Task: estimate the LDA+SOC result for tantalum zinc sulfide (Ta2ZnS4) (P-3m1, no. 164) (remark: doubtful).
Answer: average DOS within approximately ±0.2 eV of the Fermi level 0.164 states/eV per atom

Q: What does DFT (PBE) give for intermetallic PtCu5 (C2/m, no. 12)?
A: The total density of states (TDOS) at E_F is 0.359 states/eV per atom.

Task: estimate the DFT (PBEsol) result for cobalt nickel silicide (CoNi3Si8) (Pm-3m, no. 221).
Answer: lattice parameter along the a axis 5.355 Å

Q: What does PBE+D3(BJ) give for a 2D sheet of Ga2SeS (P6_3mc, no. 186) (4-layer)?
A: The cleavage energy is 0.31 J/m².

Q: What does DFT (PBE) give for the neutral Sn vacancy in SnPtS2Se2 (P2/m, no. 10) (24-atom supercell) (remark: doubtful: the moment doesn't fit the electron count, so bands are partly filled on this k-mesh)?
A: The calculated occupied-unoccupied gap is 0.000 eV.

Task: estimate the DFT (PBEsol) result for a Zn-on-Ga substitution (site 2 of 2) in indium gallium antimonide (In2Ga3Sb5) (C2, no. 5) (1/9 substitution).
Answer: calculated occupied-unoccupied gap 0.000 eV

Task: estimate the PET-MAD-S 1.6+D3(BJ) (machine-learned potential) result for HfZrSe4 (C2/m).
Answer: ΔE_f -1.56 eV/atom

Task: estimate the rSCAN result for the neutral Nb vacancy in NbO2 (niobium dioxide) (I4_1/a, no. 88) (supercell size: 24 atoms, chemical potential limit: O-rich) (remark: doubtful: it includes the strain energy of another functional's geometry).
Answer: ΔE_f -5.62 eV

Task: estimate the DFT (PBEsol) result for copper scandium selenide (CuScSe2) (I-42d, no. 122).
Answer: ΔE_f -0.94 eV/atom

Q: What does r2SCAN+rVV10 give for the (001) surface plane of LuNbO4 (lutetium niobate) (P2/c, no. 13) (thickness t = 10.4 Å)?
A: The IP is 7.59 eV.

Task: estimate the optB88-vdW result for GeBiSbTe4 (R3m, no. 160) (remark: doubtful: it includes the strain energy of another functional's geometry).
Answer: ΔE_f -0.14 eV/atom

Task: estimate the DFT (PBE) result for the (11-20) surface of Ge3C (R3m) (5.5 Å film).
Answer: average DOS within approximately ±0.2 eV of the Fermi level 0.462 states/eV per atom

Task: estimate the PBE+D3(BJ) result for the (101) surface plane of Bi2O2S (bismuth oxysulfide) (I4/mmm, no. 139) (thickness t = 10.9 Å) (remark: doubtful: it includes the strain energy of another functional's geometry).
Answer: specific surface energy 0.65 J/m²

Task: estimate the GFN1-xTB (tight binding) result for Ga3PAs2 (P3m1).
Answer: atomic volume 23.5 Å^3/atom

Task: estimate the PET-MAD-S 1.6 (machine-learned potential) result for neutral interstitial Si in scandium niobium silicide (ScNbSi2) (Pmc2_1, no. 26) (vs. pure elements, 32 atoms/cell).
Answer: ΔE_f 3.86 eV

Q: What does PBE+D3(BJ) give for a 2D sheet of HfSnS2Se2 (Pm, no. 6) (1-layer) (remark: doubtful)?
A: The vacuum work function is 5.81 eV.